Q: What does rVV10 give for Pb3Zn3Te5Se (space group Cm)?
A: The hole mass (harmonic mean over directions) is 0.280 m_e, the shear modulus (Hill average) is 10.58 GPa, the Young's modulus (Hill average) is 27.65 GPa, the highest zone-centre vibration of the computed cell is 218.9 cm⁻¹, the energy of mixing from PbZnSe2 and PbZnTe2 in the R3m structure is -1.700 meV/atom and the Poisson's ratio (Hill average) is 0.307.